Simulation summary

According to HSE06+D3, NaRbTe [P6_3/mmc, No. 194] has an enthalpy of formation of -1.1 eV per atom.
According to GGA-PBEsol, AuGa8 [I4/mmm, No. 139] has an enthalpy of formation of 0.0 eV per atom.
At the r²SCAN level, Sc2Se3 [R3m] shows an enthalpy of formation of -1.9 eV per atom.
According to GGA-PBEsol, H4Ir2Mg3 [Cmmm, No. 65] has an enthalpy of formation of -0.4 eV per atom.
At the GGA-PBEsol level, Ti3Be4B4 [I4/mmm] shows an enthalpy of formation of -0.6 eV per atom.
According to r²SCAN, Nb2Sn [Cmcm, No. 63] has an enthalpy of formation of -0.2 eV per atom.
At the HSE level, BaAg2O4 [I41/a] shows an enthalpy of formation of -0.8 eV per atom.
According to r²SCAN, Na3BO3 [P21/c] has an enthalpy of formation of -2.1 eV per atom.
At the r²SCAN+rVV10 level, Ho2Sb3Te [P4mm, No. 99] shows an enthalpy of formation of -1.0 eV per atom.
According to GGA-PBE, BBeTi [Imma, No. 74] has an enthalpy of formation of -0.6 eV per atom.
According to r²SCAN, Ti9In3H2 [R-3m] has an enthalpy of formation of -0.3 eV per atom.
According to r²SCAN+rVV10, Mg2PtZn [Fm-3m, No. 225] has an enthalpy of formation of -0.5 eV per atom.
At the r²SCAN+rVV10 level, KSe4TaTl2 [I-42m, No. 121] shows an enthalpy of formation of -0.9 eV per atom.
According to r²SCAN+rVV10, TlBiS2 [P4/nmm] has an enthalpy of formation of -0.4 eV per atom.
According to HSE, AlSbSeZn [R3m, No. 160] has an enthalpy of formation of -0.6 eV per atom.
According to r²SCAN, Br6Ca6Cl6PbS [R-3, No. 148] has an enthalpy of formation of -2.3 eV per atom.